| Crystal | System | Theory | Remark | Energy of adsorption of the unreacted species (exothermic taken as negative) [eV] |
|---|---|---|---|---|
| amorphous SiO2 with 4.1 OH per nm² | reaction (O)2Al(OiPr)* + H2O → (O)2Al(OH)* + iPrOH (co-reactant's ligand exchange; following O-H* + AlMe2(OiPr) → O-AlMe(OiPr)* + CH4 and then O-H* + O-AlMe(OiPr)* → (O)2Al(OiPr)* + CH4; the grafted Al is bonded to two O, one OH and one Si of the surface), 1.45 nm² cell | RPBE//r2SCAN+rVV10 | not checked against measurements; includes a rearrangement of the surface; one patch of a glass that a learned potential made | -0.74 |